Calculated properties

PBE+U gives CoTeO4 [P21/c] a largest single-site spin moment (m_max) of 2.720 μB.